Calculated properties

When trigonal HfS₂ (space group P3̄m1) (1T, (0001)[11̄00] shear deformation, relaxed-stress conditions for all other components) is calculated with r²SCAN+rVV10 (remark: this method missed its lab check; the indices depend on the axes' setting, which may be turned 180° about c from the usual one), the ideal shear strength (ISS) taken as the first peak in true stress is 0.45 GPa and the ratio of ideal shear strength to shear modulus is 0.043.

We ran r2SCAN on cubic InSb (space group F4̄3m) (sheared along [1̄1̄2] on (111), cell otherwise free to relax) (remark: this method missed its lab check) and found that its ideal shear strength (ISS) taken as the first peak in true stress is 4.81 GPa and its ratio of ideal shear strength to shear modulus is 0.269.

We ran rev-vdW-DF2 on hexagonal BN (space group P6₃/mmc) (layered hexagonal, shear on the (101̄0) plane toward [1̄21̄0], all other stress components held at zero) (remark: the same calculation in r2SCAN+rVV10 missed its lab check; in r2SCAN+rVV10 an instability sets in before the peak) and found that its ideal shear strength (ISS) taken as the first peak in true stress is 90.4 GPa.

When cubic NbC (space group Fm3̄m) (sheared along [11̄0] on (110), cell otherwise free to relax) is calculated with RPBE (remark: the same calculation in r2SCAN missed its lab check; in r2SCAN an instability sets in before the peak), the ideal shear strength (ISS) taken as the first peak in true stress is 33.0 GPa.

We ran HSE06 on r²SCAN geometries on cubic AlP (space group F4̄3m) (sheared along [1̄1̄2] on (111), cell otherwise free to relax) (remark: the same calculation in r2SCAN missed its lab check; in r2SCAN an instability sets in before the peak) and found that its theoretical strength in shear τth (estimated at the strain of the r²SCAN stress peak) is 16.3 GPa.

We ran RPBE on orthorhombic Mo₂C (space group Pbcn) (ζ-Fe₂N-type, a shortest and b longest, slip plane (010), shear direction [100], other stresses zero) (remark: the same calculation in r2SCAN missed its lab check; in r2SCAN an instability sets in before the peak) and found that its ideal shear strength (ISS) taken as the first peak in true stress is 25.1 GPa.

We ran PBEsol on cubic BP (space group F4̄3m) (sheared along [11̄0] on (111), cell otherwise free to relax) (remark: the same calculation in r2SCAN missed its lab check) and found that its ideal shear strength (ISS) taken as the first peak in true stress is 26.8 GPa.

When cubic NaCl (space group Fm3̄m) (sheared along [11̄0] on (110), cell otherwise free to relax) is calculated with r2SCAN (remark: this method missed its lab check; in r2SCAN an instability sets in before the peak), the ideal shear strength (ISS) taken as the first peak in true stress is 3.06 GPa and the ratio of ideal shear strength to shear modulus is 0.128.

When hexagonal Ti₂AlN (space group P6₃/mmc) (MAX phase, relaxed shear along [1̄21̄0] on (101̄0)) is calculated with r2SCAN (remark: this method missed its lab check), the ideal shear strength (ISS) taken as the first peak in true stress is 22.2 GPa and the ratio of ideal shear strength to shear modulus is 0.168.

When tetragonal BaTiO₃ (space group P4mm) (tetragonal perovskite structure, shear on the (011) plane in the [100] direction, all other stress components relaxed) is calculated with RPBE (remark: the same calculation in r2SCAN missed its lab check; in r2SCAN the structure is unstable, or nearly so, even before it's strained; the structure may change to another form before the highest stress; earlier instabilities weren't tested; the crystal gives way abruptly), the ideal shear strength (ISS) taken as the first peak in true stress is 6.49 GPa.

When cubic Rh (space group Fm3̄m) (sheared along [11̄0] on (110), cell otherwise free to relax) is calculated with r2SCAN (remark: this method missed its lab check; run without spin, though a magnetic state lies lower at the highest stress; in r2SCAN an instability sets in before the peak), the ideal shear strength (ISS) taken as the first peak in true stress is 19.3 GPa and the ratio of ideal shear strength to shear modulus is 0.152.

When hexagonal Co (space group P6₃/mmc) (sheared along [21̄1̄0] on (0001), cell otherwise free to relax) is calculated with RPBE (remark: the same calculation in PBEsol missed its lab check; in PBEsol an instability sets in before the peak), the ideal shear strength (ISS) taken as the first peak in true stress is 8.04 GPa.

We ran RPBE on cubic TiN (space group Fm3̄m) (sheared along [11̄0] on (111), cell otherwise free to relax) (remark: the same calculation in r2SCAN missed its lab check; in r2SCAN an instability sets in before the peak) and found that its ideal shear strength (ISS) taken as the first peak in true stress is 29.1 GPa.

When cubic SiC (space group F4̄3m) (sheared along [110] on (001), cell otherwise free to relax) is calculated with RPBE (remark: the same calculation in r2SCAN missed its lab check), the ideal shear strength (ISS) taken as the first peak in true stress is 45.0 GPa.